Calculated properties

HfO<sub>2</sub> (hafnium oxide) (Pca2<sub>1</sub>) / G0W0@r2SCAN (with r2SCAN's spin-orbit coupling added) / smallest direct bandgap in single-shot GW (G₀W₀) with spin–orbit effects: 6.76 eV / lowest direct bandgap relative to the fundamental bandgap (one-shot GW with spin-orbit interaction): 0.29 eV
YScV<sub>2</sub>O<sub>8</sub> (I-4m2) / Boltzmann equation in r2SCAN / fractional contribution of intermode tunnelling to κ<sub>ph</sub> at T = 300 K from the phonon Boltzmann equation in r2SCAN: 24.00 % / highest-to-lowest directional ratio of lattice thermal conductivity κ<sub>l</sub> at 300 K obtained by solving the BTE with r2SCAN force constants: 1.16 / lowest principal lattice thermal conductivity at 300 K from the phonon Boltzmann equation with r2SCAN force constants: 2.70 W m⁻¹ K⁻¹ / mean phonon Γ/ω at 300 K (r2SCAN BTE): 4.90 % / average lattice thermal conductivity at 300 K (r2SCAN): 2.8 W m⁻¹ K⁻¹
rhombohedral bismuth telluride (R-3m), temperature: 300, grain: 50 / r2SCAN+rVV10 / κ<sub>L</sub>,c(300 K) from DFT (r2SCAN) + phonon BTE: 0.75 W m⁻¹ K⁻¹ / ratio of polycrystalline to single-crystal lattice thermal conductivity for 50 nm grains at 300 K in r2SCAN: 61.6 % [experimental value: thermal conductivity 1.29 W/(m K) (single crystal, along c)]
MgMnO<sub>4</sub> (Cmcm) / r2SCAN+U / heat of formation: -1.74 eV atom⁻¹
half-Heusler lithium zinc phosphide / the Wannier-Mott model (on r2SCAN's masses and permittivity) (remark: by the Wannier-Mott model) / calculated E<sub>b</sub> of the optical-gap exciton: 0.02 eV
CuCd<sub>2</sub>GaTe<sub>4</sub> (I-42m) / r²SCAN / phononic thermal conductivity κ<sub>ph</sub> parallel to the crystallographic a axis at 300 K from the BTE at the r2SCAN level: 4.48 W m⁻¹ K⁻¹ / κ<sub>L</sub> along b at 300 K (r2SCAN, phonon BTE): 4.48 W m⁻¹ K⁻¹ / κ<sub>L</sub>,c(300 K) from DFT (r2SCAN) + phonon BTE: 4.11 W m⁻¹ K⁻¹ / cutoff MFP giving half of the total lattice thermal conductivity at 300 K by the BTE with the r2SCAN meta-GGA: 99.7 nm / direction-averaged phonon thermal conductivity of the isotopically pure crystal at 300 K from the Boltzmann transport equation with r2SCAN: 4.41 W m⁻¹ K⁻¹ / Γ<sub>4ph</sub>/Γ<sub>total</sub> of heat-carrying phonons at 300 K (r2SCAN, BTE): 16.9 %
ordered Sn<sub>0.5</sub>Ge<sub>0.5</sub>O<sub>2</sub> (P3<sub>1</sub>21) / r²SCAN / average volume per atom: 15.1 A^3/atom
Ba3In2P4 (C2/c) / r²SCAN / phononic thermal conductivity κ<sub>ph</sub> parallel to the crystallographic a axis at 300 K from the BTE at the r2SCAN level: 1.44 W m⁻¹ K⁻¹ / κ<sub>L</sub> along b at 300 K (r2SCAN, phonon BTE): 1.43 W m⁻¹ K⁻¹ / κ<sub>L</sub>,c(300 K) from DFT (r2SCAN) + phonon BTE: 1.24 W m⁻¹ K⁻¹ / cutoff MFP giving half of the total lattice thermal conductivity at 300 K by the BTE with the r2SCAN meta-GGA: 44.7 nm / direction-averaged phonon thermal conductivity of the isotopically pure crystal at 300 K from the Boltzmann transport equation with r2SCAN: 1.37 W m⁻¹ K⁻¹ / Γ<sub>4ph</sub>/Γ<sub>total</sub> of heat-carrying phonons at 300 K (r2SCAN, BTE): 11.6 %
K<sub>2</sub>AgP (Cmcm) / r²SCAN / G: 13 GPa / elastic modulus (E): 33 GPa
In3PTe3 (Pmn21), (011) surface / r2SCAN+rVV10 / surface energy γ: 0.54 J/m²
LaAu<sub>3</sub>In<sub>4</sub> (P4/mmm), (101) surface plane / r2SCAN+rVV10 / surface energy γ: 1.07 J/m²
Sr<sub>2</sub>BiRhO<sub>6</sub> (C2/m), (111) surface plane / r²SCAN / surface energy γ: 0.92 J/m²